With HISS, we obtain for a Si vacancy containing extra H near the interface of amorphous SiO2 on amorphous InGaZnO4 (1.8 Å into the amorphous SiO2 from interface 1) (remark: one site in one model; includes a wider rearrangement of the stack; an unsure charge correction; the passivant doesn't stay bonded at the defect; the defect moves or rebonds away from this site; not checked against measurements) a binding energy (positive if bound) relative to a free H atom (charge -2 before and after) of 3.38 eV and a binding energy (positive if bound) relative to a free H atom (Fermi level at the CBM of amorphous InGaZnO4) of 4.17 eV.
Calculations on W_Ga + H near the interface of amorphous HfO2 on amorphous InGaZnO4 (6.1 Å into the amorphous InGaZnO4 from interface 1) with HISS (remark: one site in one model; includes a wider rearrangement of the stack; an unsure charge correction; not checked against measurements) yield a binding energy (positive if bound) relative to a free H atom (charge +3 before and after) of 2.37 eV, a binding energy (positive if bound) relative to a free H atom (Fermi level at the VBM of amorphous InGaZnO4) of 6.13 eV, a binding energy (positive if bound) relative to a free H atom (Fermi level at mid-gap of amorphous InGaZnO4) of 4.36 eV and a binding energy (positive if bound) relative to a free H atom (Fermi level at the CBM of amorphous InGaZnO4) of 2.58 eV.
Calculations on an O vacancy with added H near the Al2O3/GaN(0001) interface (1.1 Å into the amorphous Al2O3 from interface 1, the Ga face, (0001), of GaN against Al2O3) with DFT (r2SCAN) (remark: one site in one model; includes a wider rearrangement of the stack; a lower structure may be missing; the passivant doesn't stay bonded at the defect; not checked against measurements) yield a binding energy (positive if bound) relative to a free H atom (charge +2 before and after) of 1.37 eV and a binding energy (positive if bound) relative to a free H atom (Fermi level at the VBM of GaN) of 3.06 eV.
Calculations on an N dangling bond back-bonded to two Si with H added, near the interface of Si3N4 with the polar faces of GaN (2.5 Å into the amorphous Si3N4 from interface 2, the N face, (000-1), of GaN against Si3N4) with DFT (r2SCAN) (remark: one site in one model; a lower structure may be missing; a form with H as a separate proton is probably lower; not checked against measurements) yield a binding energy (positive if bound) relative to a free H atom (charge 0 before and after) of 4.10 eV and a binding energy (positive if bound) relative to a free H atom (Fermi level at the VBM of GaN) of 2.97 eV.